First-principles data

formula, space group, system, theory, remark, result
Al₄Ni₃Ru₂Ti(110) surface, P4mm, film 6.3 angstroms in thickness, HSE, -, calculated band gap 0.00 eV
W3ReSe7Te, Pm, "P substituting for Se (site 1 of 7), 14.3% P", r2SCAN+D3(BJ), "doubtful: the average over energy may be far from the value at the Fermi level itself, and can even change the other way", density of electronic states g(E) within roughly 0.4 eV on either side of the Fermi level 0.072 states/eV per atom
ordered HfSe₁.₂₅Te₀.₇₅, Pm, "atomically thin sheet, 2L", r2SCAN+D3(BJ), -, ionisation energy 5.16 eV
GaAg₆Au₅, -, "(001) surface slab, ~12 Å thick ({110} of the parent tetragonal lattice)", GGA-PBEsol, doubtful, density of electronic states g(E) within roughly 0.2 eV on either side of the Fermi level 0.351 states/eV per atom